## PdRuGd2 [#225], (110) surface
PET-MAD results
transition-state energy for splitting N2 by a learned potential, which relaxed the structures: 0.22 eV
adsorption energy of whole N2 by a learned potential, which relaxed the structures: -1.29 eV
energy of N2's fragments side by side by a learned potential, which relaxed the structures: -0.17 eV

## Ni4MgDy [#216], (111) surface
PET-MAD results
transition-state energy for splitting N2 by a learned potential, which relaxed the structures: 0.22 eV
adsorption energy of whole N2 by a learned potential, which relaxed the structures: -1.33 eV
energy of N2's fragments side by side by a learned potential, which relaxed the structures: 0.07 eV

## RuCo2DyB2 [#65], (010) surface
PET-MAD results
transition-state energy for splitting N2 by a learned potential, which relaxed the structures: 0.74 eV
adsorption energy of whole N2 by a learned potential, which relaxed the structures: -1.39 eV
energy of N2's fragments side by side by a learned potential, which relaxed the structures: -0.30 eV